Simulation summary

DFT-PBEsol run on Tl2FeF5 in P4/mmm finished: volume = 19 Å³ per atom
r2SCAN+D3(BJ) run on Si2H4O2SSe in Pc, at 3 GPa finished: volume = 12 Å³ per atom
MACE-MPA-0 (machine-learned potential) run on AlMn5Pt6 in #12 (remark: not the ground state) finished: lowest optical-branch frequency at the BZ center (negative for an imaginary mode) = 52.67 cm⁻¹
SCAN run on AsY2 in #129 (remark: doubtful: it includes the strain energy of another functional's geometry) finished: E_f = -1.1 eV atom⁻¹
PET-MAD-S 1.6 (machine-learned potential) run on As2Ga5Sb3 in #119 finished: E_f = -0.3 eV atom⁻¹
TPSSh run on KTlCdZrS4 in I222 finished: computed bandgap = 3.3 eV
DFT-r2SCAN run on CoNb4Ni3Si4 in #6 finished: density of electronic states g(E) within roughly 0.4 eV on either side of the Fermi level = 0.576 states/eV per atom
PET-MAD-S 1.6 (machine-learned potential) run on Ag2CdGeS4 in #121 finished: elastic stiffness constant C44 = 19.74 GPa, ν_VRH = 0.377, longitudinal sound velocity vl (polycrystalline) = 3.991 km s⁻¹, aggregate shear-wave velocity VS = 1.771 km s⁻¹, elastic Debye temperature θD = 209.2 K
SCAN run on CaInZnSi2 in I-4m2 finished: density of electronic states g(E) within roughly 0.2 eV on either side of the Fermi level = 0.278 states/eV per atom
DFT-PBEsol run on AlO6SiTa in #102 finished: E_f = -2.9 eV atom⁻¹
DFT-r2SCAN run on Sr2Ag2Bi2Se3S3 in Pm finished: E_f = -1.0 eV atom⁻¹
DFT-PBEsol run on MgB2GeO6 in R-3, +1.5% shear strain between [1-100] and [0001] finished: effective mass of electrons = 1.05 m₀
WC run on Al3Rh in #194 finished: density of electronic states g(E) within roughly 0.2 eV on either side of the Fermi level = 0.211 states/eV per atom
PET-OMAD-S (machine-learned potential) run on AuSe3SrY in #63 finished: G_VRH = 17.50 GPa, VRH Young's modulus = 47.01 GPa, ν_VRH = 0.343, longitudinal sound velocity vl (polycrystalline) = 3.257 km s⁻¹, aggregate shear-wave velocity VS = 1.591 km s⁻¹, elastic Debye temperature θD = 183.3 K
DFT-PBEsol run on Cu5In2 in #66 finished: lowest optical-branch frequency at the BZ center (negative for an imaginary mode) = 43.79 cm⁻¹
DFT-r2SCAN run on Au3PSSe3 in #8 finished: volume = 24 Å³ per atom
MACE-MPA-0 (machine-learned potential) run on Ag2Al5Ti in #139 finished: volume = 16 Å³ per atom
DFT-PBEsol run on P2Rh5Y2 in #123 finished: lowest optical-branch frequency at the BZ center (negative for an imaginary mode) = 101.3 cm⁻¹
PET-MAD-S 1.6+D3(BJ) (machine-learned potential) run on Cu2GaInS4 in #121 finished: volume = 20 Å³ per atom
DFT-PBEsol run on FeNiPt2 in #2 (remark: without LO-TO splitting) finished: ω_max(Γ) = 241 cm⁻¹
DFT-r2SCAN run on C6HfMo2Ti4Zr in #6 finished: volume = 12 Å³ per atom
SevenNet-0+D3(BJ) (machine-learned potential) run on GaAl3As2P2 in Pm, -3% uniaxial strain along [010] finished: energy difference ΔE with respect to the unstrained lattice = 5.229 meV/atom, uniaxial tensile stress (negative in compression) = -2.548 GPa
HISS run on Na2SiMoN4 in I-4, +1.5% biaxial strain in the (001) plane finished: effective mass of electrons = 1.04 m₀
rigid-ion Morse (force field) run on Ba3SrNi4O8 in Imm2 (remark: doubtful: it relaxed to a cell whose proportions differ from the given one's by over 8%) finished: volume = 17 Å³ per atom